DFT results

Q: What does r2SCAN+rVV10 give for a bilayer of WSiGeN4 (N-Ge-N-W-N-Si-N from the bottom) on MoSi2N4 with its upper layer shifted 1/6 of the cell's long diagonal from AbBcBbA AbBcBbA stacking (sites lettered from the bottom, anions in capitals, strained to a common lattice, AbBcBbA BcCaCcB is at 1/3) (remark: not checked against measurements)?
A: The energy relative to AbBcBbA BcCaCcB stacking is 42.64 meV per unit cell, the d<sub>int</sub> (distance between the layers' facing atomic planes) is 3.195 Å and the ΔV (top vacuum − bottom vacuum) is 574.5 mV.